DFT results

r2SCAN+rVV10 run on hydrogenated amorphous silicon carbonitride (SiCN:H) with 21% H (modelled as Si46N32C26H28), reaction Si-N + NH3 → Si-NH2 + H-N of one molecule with one Si-N bond, at one 1.81 Å bond picked as typical, with the attacked Si bonded to 3 N and 1 C, and the leaving N to 3 Si at angles of 113° and 121° to the bond (remark: this method missed its lab check on reaction energies; the glass is a bond-switching model; other bonds change too; this glass's gap and easiest reactions may be those of defects) finished: reaction Gibbs energy at 25 °C and 1 bar partial pressure of each gas = 2.35 eV, reaction Gibbs energy at 400 °C and 1 bar partial pressure of each gas = 3.03 eV, reaction Gibbs energy at 900 °C and 1 bar partial pressure of each gas = 3.89 eV
PBE0-D3(BJ) run on gaseous MoCl4(PMe3)2 finished: broken-symmetry (BS) singlet energy referenced to the triplet = 40.0 kJ/mol
transition-state theory on rev-vdW-DF2//r2SCAN+rVV10 run on bare Ru(0001), reaction [C4H8S]H* + RuO4 → [C4H8S]ORuO2(OH)* at a full inhibitor layer of butanethiol (bound by BuSH → C4H9S* + ½ H2; 5.7 per nm²), 1.57 nm² cell, gas at 10 Pa (remark: not checked against measurements; each molecule is taken to wait as the bound ion; the adsorbed precursor is ionized, so this holds only at about one per cell; with estimated vibrations) finished: Arrhenius activation energy of the reaction from the adsorbed state at 250 °C = 1.27 eV, decadic logarithm of the rate coefficient in s⁻¹ for reaction out of the adsorbed state at 250 °C = -0.8
ωB97M-V//ωB97X-D3(BJ) run on gas-phase dissociation [(CuBr)2]⁺ → CuBr⁺ + CuBr (remark: not checked against measurements) finished: energy change on dissociation at 0 K = 2.83 eV
r2SCAN+rVV10 run on amorphous Si2N2O, one Ar atom (remark: not checked against measurements; a learned potential made the glass; in some cells counted from a lower form of the glass) finished: median lowest-site insertion energy E_ins (5 cells, free-gas reference, negative = bound) = 0.27 eV, median of the minimum-energy-site solution energies of 5 cells (ZPVE included, free gas as reference, negative means bound) = 0.29 eV
DD-RSH-CAM run on HfZrO4 (P21), Sb on Zr's site, an ordered alloy (remark: this method missed its lab check) finished: (+1/−1) charge transition level above the VBM = 3.99 eV, (+1/−1) charge transition level below the CBM = 2.76 eV
LC-ωPBE-D3(BJ)/SMD//B3LYP-D4 with no outer waters run on aqueous conversion of [Pb(H2PO4)(H2O)4]⁺ (roughly square pyramidal, singlet, ligand bound by 1 phosphoryl O, protonated at phosphoryl O ×2) to [Pb(H2PO4)(H2O)5]⁺ (pentagonal pyramidal, singlet, ligand bound by 1 phosphoryl O, protonated at phosphoryl O ×2), balanced by liquid water; ligand, in any protonation state: phosphate (remark: not checked against measurements) finished: ΔG°(25 °C) = 10.6 kJ/mol
DFT (r2SCAN) run on PtAl2 (Fm-3m), interstitial fluorine diffusion (remark: not checked against measurements; a lower, broken-up form of the interstitial isn't counted; one hop wasn't confirmed by a DFT saddle, so a barrier may be higher; in at least one functional the barrier is too small to resolve) finished: migration energy for three-dimensional diffusion excluding zero-point energy = 0.30 eV, E_m (3D diffusion, with ZPE) = 0.28 eV
harmonic transition-state theory on r2SCAN+rVV10//rev-vdW-DF2 run on reaction Nb(CH3)3Cl2* + H* → Nb(CH3)2Cl2* + CH4* on Si-terminated NbSi2(10-12) (remark: the same calculation in rev-vdW-DF2 missed its lab check on barriers; the surface itself rearranges) finished: log10 of the reverse reaction rate per site in s⁻¹ at unit coverages and 300 °C = -8.4
r2SCAN+rVV10//rev-vdW-DF2 run on dissociation of adsorbed CH3CHCH2 into adsorbed CH2CHCH2 and H on Cu(111) (remark: not checked against measurements) finished: reaction energy with each species adsorbed separately = 0.17 eV
DFT (r2SCAN) run on amorphous indium zinc oxide with an atomic In:Zn ratio of 5:1, Zn atom (bonded to 4 O; 3.28 Å from the defect) at an O vacancy (charge 0; the missing O was bonded to 4 In; nearest metals In at 2.1 Å, In at 2.2 Å, In at 2.6 Å, In at 2.7 Å and Zn at 3.3 Å) (remark: such values missed their lab check; a learned potential made the glass; the structure isn't a minimum in HSE06) finished: zinc-67 quadrupolar coupling C_Q = -20.5 MHz, quadrupole asymmetry parameter η = 0.82
LAK + Landauer transport run on P_Cu substitution at the (101)[010] STGB in θ-CuAl2, solute coverage of 1.08 nm⁻² (remark: the same calculation in r2SCAN missed its lab check on pure metals' clean boundaries; a lower structure of the clean boundary exists; the solute hardly binds there; the solute's site lies off the boundary plane; may not be converged) finished: Δγ_GB (specific resistance change from the clean GB) = 0.159 fΩ m², resistance-area product = 0.836 fΩ m², average reflection probability R = 44.4 %, G/A (Landauer) = 0.5319 ×10¹⁵ S/m²
DFT-PBEsol run on rutile-phase TiO2 containing 2 Ba in place of Ti and 2 vacant O sites per 8 formula units, lowest arrangement found, stress-free, space group Ima2, the ideal rutile cell's axes a ≤ b, single domain at 0 K and fixed strain (remark: the same calculation in r2SCAN+rVV10 missed its lab check; the rutile cell is probably only metastable; the rutile cell is partly reconstructed; functionals give different space groups; undoped rutile TiO2 comes out much too soft) finished: smallest eigenvalue of the static dielectric tensor = 11.5, middle eigenvalue of the static dielectric tensor = 20.9, highest principal value of the static permittivity tensor = 21.4
optB88-vdW//rev-vdW-DF2 run on acac/Mo(111), 1.55 nm² cell, acac: acetylacetonate (remark: not checked against measurements; a forced packing, past saturation) finished: adsorbate formation energy, averaged over all adsorbates at 4.5/nm², with respect to CH4(g), H2O(g) and H2(g) = 3.56 eV
PBEsol + Boltzmann transport with a constant mean free path run on Heusler Pd2HfAl (Fm-3m), DFT-r2SCAN optimised crystal structure (remark: the same calculation in r2SCAN missed its lab check; the lattice has imaginary phonons at 295 K in one or more functionals) finished: apparent carrier concentration from the magnitude of the mean Hall coefficient at 295 K = 45.4 ×10²² cm⁻³, Hall mobility per nm of mean free path at 295 K = 0.125 cm² V⁻¹ s⁻¹
hybrid DFT (HSE06) run on α-quartz SiO2 (P3_221), boron dopant on an oxygen site (remark: this charge state isn't settled) finished: d_NN(B–O) at q = +3 = 1.46 Å, Δr(B) from the lattice site, q = +3 = 3.27 Å, d_NN(B–O) at q = +1 = 1.35 Å, Δr(B) from the lattice site, q = +1 = 0.67 Å, d_NN(B–Si) at q = 0 = 1.93 Å, Δr(B) from the lattice site, q = 0 = 0.33 Å
r2SCAN + transition-state theory with a kT/h prefactor run on near-interface Si dangling-bond defect (two Ge neighbors, one O neighbor) in HfO2/SiO2/strained Si0.75Ge0.25(001) (lattice-matched in plane to Si), 0.4 Å into the Si0.75Ge0.25 from interface 4, the lower (001) face of Si0.75Ge0.25 against SiO2, total charge -1, reaction: Si-H + H in a bond of the channel → bare Si + H2 (remark: one path at one site in one model; the bonds that change differ from those named; an end point may not be fully relaxed; the products have a lower arrangement; the same calculation in HSE06 missed its lab check) finished: common logarithm of the zero-point-corrected back-reaction rate in s⁻¹ at 125 °C = 6.7, common logarithm of the zero-point-corrected back-reaction rate in s⁻¹ at 400 °C = 9.4
ωB97X-D3(BJ) run on the reactant complex of the gas-phase protolysis Ir(acac)(cod) + HI → Ir(cod)I + Hacac, singlet; Hacac: acetylacetone (enol), acac: acetylacetonate, cod: 1,5-cyclooctadiene finished: r(Ir–O) of the scissile bond = 2.05 Å, Mayer bond order for the iridium–oxygen bond that undergoes cleavage in the reaction = 0.94, r(H–I) of the scissile bond = 1.74 Å, Mayer bond order for the hydrogen–iodine bond that undergoes cleavage in the reaction = 0.67, d(Ir–I) for the bond formed by the reaction = 3.56 Å, Mayer bond index of the Ir-I bond that the reaction creates = 0.21
DFT (r2SCAN) run on MgO, missing oxygen atom, global-minimum configuration found for each charge state (remark: not checked against measurements) finished: relaxation volume of the defect with charge 0 = 2.2 Å3, formation energy sensitivity to equibiaxial tensile strain in the (001) plane for the defect with charge 0, ∂E_form/∂ε = -32 meV/%, strain derivative of the defect formation energy under uniaxial tension along [110], charge state 0 = -15 meV/%
transition-state theory on optB88-vdW//r2SCAN+rVV10 (no better than guessing on published processes) run on bare Co(0001) versus methylated amorphous SiO2 (a model of SiOCH), with 2.8 Si-CH3 and 1.4 OH per nm², initial uptake of bis(ethylcyclopentadienyl)ruthenium after the inhibitor aniline (100 Pa; a full layer wherever it stays), precursor supplied at 10 Pa (remark: r2SCAN+rVV10 missed its lab check on sticking probabilities; first steps on ideal surfaces, not a film's selectivity; one patch of a glass that a learned potential made; the slab may have a lower form; this approach missed its lab check on selectivity; uptake on Co(0001) may be too high; uptake on SiOCH is rough) finished: log10 of the ratio of the uptake rate on Co(0001) to that on SiOCH at 250 °C = 10.1, log10 of the ratio of the uptake rate on Co(0001) to that on SiOCH at 350 °C = 7.7
optB88-vdW//PBE0-D3(BJ) run on gas-phase reaction Al(iPr-amd)(C2H5)2 → Al(CH3CH(CH3)NC(CH2)NCH(CH3)CH3)(C2H5) + C2H6, iPr-amd: N,N'-diisopropylacetamidinate (remark: the same calculation in ωB97M-V missed its lab check on main-group barriers) finished: ΔH‡_298 (single step) = 236.4 kJ/mol
r2SCAN+rVV10//rev-vdW-DF2 run on VAl3 (I4/mmm), (100) surface plane, axes: 3.8 × 3.8 × 8.3 Å (remark: not checked against measurements) finished: work function φ = 4.56 eV
optB88-vdW//r2SCAN+rVV10 run on clean W(110) surface, inhibitor layer of (3-aminopropyl)triethoxysilane (bound by APTES → SiC7H18NO2* + C2H5O*), A = 1.48 nm² per cell (remark: r2SCAN+rVV10 missed its lab check on layers' densities and losses) finished: full-layer coverage, until sites run out or further molecules gain over 2.2 eV less than the first = 1.3 molecules per nm²
rev-vdW-DF2 with HSE06 band edges run on zinc-blende InAs (F-43m), vanadium (V, which isn't a vacancy) on In's site, with the pure elements as reservoirs (remark: not checked against measurements) finished: formation energy with the Fermi level at midgap = 0.84 eV, q minimizing the formation energy E_f(q) at E_F = E_g/2 above the VBM = 0.00 e
CCSD(T)//PBE0-D3(BJ) run on gas-phase reaction InH2(NMe2) → InH + HNMe2 (remark: not checked against measurements) finished: ΔH^‡(298 K), single step = 189.9 kJ/mol
PBE0-D3(BJ)//ωB97X-D3(BJ) run on gas-phase ion-pair formation e⁻ + AlH(OMe)2 → Al(OMe)2⁺ + H⁻ + e⁻ (remark: not checked against measurements) finished: reaction threshold energy from thermochemistry at 0 K = 9.82 eV
DFT (r2SCAN) run on low-density non-crystalline InGaZnO4 (mass density 5.24 g/cm³), H atom (neighbours In at 1.80 Å (which has 4 O), Zn at 2.17 Å (4 O); nearest O at 2.65 and 2.98 Å) at an O vacancy holding one H (charge +1; as H on metal; the missing O was bonded to 2 In and 2 Zn; nearest metals In at 2.2 Å, Zn at 2.3 Å, Zn at 3.2 Å, In at 3.3 Å and Ga at 3.5 Å) (remark: such values missed their lab check, which had only other elements; a learned potential made the glass; includes a lasting rearrangement of the glass) finished: ²H C_Q = 0.044 MHz, quadrupole asymmetry parameter η = 0.25
r2SCAN+rVV10 run on tetragonal P42/nmc HfO2 with Gd and Ta substituting 3.12% and 3.12% of the cations, respectively, cell and ions relaxed to zero stress, single Hf30GdTaO64 SQS cell finished: effective number of nearest neighbors of Gd = 7.7, average bond length of Gd = 2.324 Å, effective number of nearest neighbors of Hf = 6.5, average bond length of Hf = 2.135 Å, effective number of nearest neighbors of Ta = 4.9, average bond length of Ta = 1.961 Å
r2SCAN on r2SCAN+rVV10 geometries run on bare RuAl(110), C atom (bonded to 2 H, C and Al, and to Ru of the surface; C-C 1.53 Å, C-Al 2.01 Å, C-surface Ru 2.52 Å) of intact adsorbed AlEt3, coverage 1.00 per nm² finished: ground-state partial charge on C from Bader analysis = -0.64 e, C Bader charge (core-hole state, incl. hole charge) = -1.29 e, extra electrons in the adsorbate's Bader volumes with the core hole relative to the ground state (overestimate of charge transfer) = 0.58
B3LYP-D4/C-PCM run on the aqueous cleavage of the Si-N bond of Si(CH2SiH3)(OH)2-NHSiH3 (a cluster model of SiCN) by H3PO4, 3 further explicit waters, etchant at 1 mol/L, associative path (remark: this method missed its lab check; ωB97M-V's Si-N barriers are far below those from measured etch rates) finished: ΔG at 25 °C from the lower to the upper of the two points defining the ωB97M-V barrier = 37.1 kJ/mol
r2SCAN+rVV10 on rev-vdW-DF2 geometries run on bare rutile TiO2(110), ordered monolayer of the thiol C8H18S (R-SH → RS* + H*, R = octyl, H* on a surface anion), molecules packed at 2.61 per nm², 1 to a cell (remark: not checked against measurements; sensitive to the slab's thickness) finished: SAM formation energy per molecule vs the unfunctionalized surface and gas-phase precursor (negative if exothermic) = -1.57 eV
HISS run on monoclinic Ga2O3, vacancy–vacancy defect pair (v(O)–v(O)), on O bonded to 3 Ga at 1.91 Å on average and O bonded to 3 Ga at 1.87 Å on average, magnetization 0 μB per cell at charge +2 and 1 μB per cell at charge +1 (remark: one charge is never the lowest (negative U); from an extrapolated curve; such barriers missed their lab check, and real ones can be far lower) finished: classical thermal barrier for electron capture from the 1D configuration-coordinate model, starting charge state +2 = 0.00 eV, Marcus-theory energy barrier to electron capture, initial charge +2 = 0.00 eV